Simulation summary

diamond-cubic Ge(111) surface (H-passivated thin film, t = 13.3 Å) was studied in DFT (PBE), where its E_surf with the bulk solid and H₂ molecules as reference states equals 0.276 J/m².